Calculated properties

- AgSc5S8 [F-43m], at 300 K: DFT-r2SCAN phonon frequency below which 50% of the heat is carried for a grain size of 100 nm 54 cm⁻¹, phonon frequency below which 90% of the heat is carried for a grain size of 100 nm 185 cm⁻¹
- NiFeGaO4 [Imma], at 300 K: r²SCAN+U phonon frequency below which 50% of the heat is carried for a grain size of 100 nm 111 cm⁻¹, phonon frequency below which 90% of the heat is carried for a grain size of 100 nm 275 cm⁻¹
- CrSnO4 [C2/m], at 600 K: r²SCAN+U phonon frequency below which 50% of the heat is carried for a grain size of 100 nm 135 cm⁻¹, phonon frequency below which 90% of the heat is carried for a grain size of 100 nm 332 cm⁻¹
- β-GaS, at 300 K: r²SCAN+rVV10 phonon frequency below which 50% of the heat is carried for a grain size of 100 nm 85 cm⁻¹, phonon frequency below which 90% of the heat is carried for a grain size of 100 nm 144 cm⁻¹